First-principles data

A Ga atom (bonded to 4 O at 1.83 to 1.87 Å) in amorphous In-Ga oxide (In:Ga = 1:1) (defect-free, quenched sample 8) was studied in r2SCAN (remark: such values missed their lab check; a learned potential made the glass), where its ⁷¹Ga quadrupolar coupling constant C_Q equals -17.5 MHz and its EFG asymmetry parameter η equals 0.73. A Zn atom (bonded to 4 O; 3.51 Å from the defect) at an O vacancy (charge +2; the missing O was bonded to 4 Zn; nearest metals Zn at 1.9 Å, Zn at 2.0 Å, Zn at 2.1 Å, Zn at 2.9 Å and Zn at 3.3 Å) in amorphous ternary oxide containing indium and zinc in a mole ratio of 1 to 5 was studied in LAK on r²SCAN geometries (remark: such values missed their lab check; a learned potential made the glass), where its QCC C_Q for Zn-67 equals 14.1 MHz.